Computed values

Ba6GeO8 (space group Fm-3m) / PBEsol / bulk modulus 83 GPa
PbTl2Se2O8 (space group R-3m) / PBEsol / bulk modulus 36 GPa